| Formula | Case | Theory | Remark | Partial charge of the attacked strontium from Bader analysis [e] | Bader charge on the leaving O atom [e] |
|---|---|---|---|---|---|
| a-SrTiO3 | reaction Sr-O + HF → Sr-F + H-O of one molecule with one Sr-O bond, one 2.65 Å bond picked as representative, attacked Sr with 7 O and leaving O with 1 Ti + 3 Sr at 101°/116°/125° to the bond, unexposed site | r2SCAN+rVV10 | a learned potential made the glass | 1.66 | -1.32 |